Computed values

MnCo2B4 (space group Immm) | r2SCAN meta-GGA | shear modulus 161 GPa | E-modulus 403 GPa
VMoF8 (space group C2/m) | r2SCAN+U+rVV10 (remark: the magnetic order is undecided) | magnetization M 0.30 μB/atom